Crystal  Symmetry  Case  Method  Remark  Result
ZrMo2O8  -  sheet, +0.8% uniaxial strain in its plane, at right angles to a shortest lattice vector  DFT-PBEsol  doubtful  m$_{h}$* (harmonic average over directions) 5.821 m_e
MgZn2Te3  P-4m2  +6.75% shear strain between [100] and [001]  DFT-PBEsol  -  m$_{h}$* (harmonic average over directions) 0.270 m_e; strain energy E$_{s}$ 9.519 meV/atom; shear stress σ$_{s}$ 1.526 GPa
Cd$_{2}$ZnSeTe$_{2}$  Imm2  (100)-plane biaxial strain: +1%  DFT-PBE  -  m$_{h}$* (harmonic average over directions) 0.116 m_e; strain energy E$_{s}$ 1.394 meV/atom; ⟨σ$_{∥}$⟩ (tension positive) 0.711 GPa
AlCu$_{2}$InO$_{4}$  P2/m  -  LAK  -  m$_{h}$* (harmonic average over directions) 1.260 m_e